DFT results

one Ag adatom on strained Ru(0001) (ε_xx = ε_yy = +1.5%) by transition-state theory on RPBE with r2SCAN+rVV10's prefactor (remark: not checked against measurements; only a scale, as the barrier is under 3 kT) -> adatom hop rate per path along the easy diffusion direction at 25 °C 1.2e+11 s⁻¹, adatom hop rate per path along the easy diffusion direction at 100 °C 1.9e+11 s⁻¹, adatom hop rate per path along the easy diffusion direction at 250 °C 3.2e+11 s⁻¹, adatom hop rate per path along the easy diffusion direction at 400 °C 4.3e+11 s⁻¹
one Mn adatom on strained Cu(100) (ε_xx = ε_yy = +1.5%) by transition-state theory on PBEsol with r2SCAN+rVV10's prefactor (remark: not checked against measurements) -> adatom hop rate per path along the easy diffusion direction at 25 °C 2800 s⁻¹, adatom hop rate per path along the easy diffusion direction at 100 °C 190000 s⁻¹, adatom hop rate per path along the easy diffusion direction at 250 °C 2.2e+07 s⁻¹, adatom hop rate per path along the easy diffusion direction at 400 °C 3.2e+08 s⁻¹
In_1 on Ta(110) by transition-state theory on PBEsol with r2SCAN+rVV10's prefactor (remark: the same calculation in r2SCAN+rVV10 missed its lab check on barriers; only a scale, as the barrier is under 3 kT) -> adatom hop rate per path along the easy diffusion direction at 400 °C 1.6e+11 s⁻¹
isolated Pt adatom on Al(111) under 3% biaxial compressive strain by transition-state theory on PBEsol with r2SCAN+rVV10's prefactor (remark: not checked against measurements; only a scale, as the barrier is under 3 kT) -> adatom hop rate per path along the easy diffusion direction at 100 °C 1.4e+11 s⁻¹, adatom hop rate per path along the easy diffusion direction at 250 °C 3.1e+11 s⁻¹, adatom hop rate per path along the easy diffusion direction at 400 °C 4.9e+11 s⁻¹
isolated Ti adatom on Pt(111) under 3% biaxial compressive strain by transition-state theory on PBEsol with r2SCAN+rVV10's prefactor (remark: not checked against measurements) -> adatom hop rate per path along the easy diffusion direction at 25 °C 2.1e+09 s⁻¹, adatom hop rate per path along the easy diffusion direction at 100 °C 9.6e+09 s⁻¹, adatom hop rate per path along the easy diffusion direction at 250 °C 5.5e+10 s⁻¹, adatom hop rate per path along the easy diffusion direction at 400 °C 1.4e+11 s⁻¹
a single Ga adatom on monolayer 1T-ZrS2 by transition-state theory on rev-vdW-DF2 with r2SCAN+rVV10's prefactor (remark: the same calculation in r2SCAN+rVV10 missed its lab check on barriers) -> adatom hop rate per path along the easy diffusion direction at 25 °C 1.2e+10 s⁻¹, adatom hop rate per path along the easy diffusion direction at 100 °C 3.2e+10 s⁻¹
Rh adatom on a pseudomorphic monolayer of Co on Rh(111) by transition-state theory on r2SCAN+rVV10 with PBEsol's prefactor (remark: not checked against measurements; it's partly embedded in the top layer; the added element's arrangement is assumed) -> adatom hop rate per path along the easy diffusion direction at 25 °C 4.1e+09 s⁻¹, adatom hop rate per path along the easy diffusion direction at 100 °C 1.6e+10 s⁻¹, adatom hop rate per path along the easy diffusion direction at 250 °C 7.6e+10 s⁻¹, adatom hop rate per path along the easy diffusion direction at 400 °C 1.8e+11 s⁻¹
single Ti adatom on 1L h-BN by transition-state theory on PBEsol with r2SCAN+rVV10's prefactor (remark: the same calculation in r2SCAN+rVV10 missed its lab check on barriers) -> adatom hop rate per path along the easy diffusion direction at 25 °C 9.9e+07 s⁻¹, adatom hop rate per path along the easy diffusion direction at 100 °C 8.8e+08 s⁻¹, adatom hop rate per path along the easy diffusion direction at 250 °C 1.1e+10 s⁻¹, adatom hop rate per path along the easy diffusion direction at 400 °C 4.2e+10 s⁻¹
a single Ag adatom on Mg(0001) by transition-state theory on r2SCAN+rVV10 (remark: this method missed its lab check on barriers; only a scale, as the barrier is under 3 kT) -> adatom hop rate per path along the easy diffusion direction at 25 °C 5e+11 s⁻¹, adatom hop rate per path along the easy diffusion direction at 100 °C 6.1e+11 s⁻¹, adatom hop rate per path along the easy diffusion direction at 250 °C 7.6e+11 s⁻¹, adatom hop rate per path along the easy diffusion direction at 400 °C 8.6e+11 s⁻¹
one Mn adatom on strained Mo(110) (ε_xx = ε_yy = +1.5%) by transition-state theory on r2SCAN+rVV10 (remark: not checked against measurements) -> adatom hop rate per path along the easy diffusion direction at 25 °C 5.7e+07 s⁻¹, adatom hop rate per path along the easy diffusion direction at 100 °C 4.7e+08 s⁻¹, adatom hop rate per path along the easy diffusion direction at 250 °C 5.3e+09 s⁻¹, adatom hop rate per path along the easy diffusion direction at 400 °C 2e+10 s⁻¹
a single Au adatom on bare ZrN(100) by transition-state theory on RPBE with r2SCAN+rVV10's prefactor (remark: the same calculation in r2SCAN+rVV10 missed its lab check on barriers; the program warned about an electronic state; only a scale, as the barrier is under 3 kT) -> adatom hop rate per path along the easy diffusion direction at 25 °C 2.6e+11 s⁻¹, adatom hop rate per path along the easy diffusion direction at 100 °C 3.6e+11 s⁻¹, adatom hop rate per path along the easy diffusion direction at 250 °C 5.3e+11 s⁻¹, adatom hop rate per path along the easy diffusion direction at 400 °C 6.5e+11 s⁻¹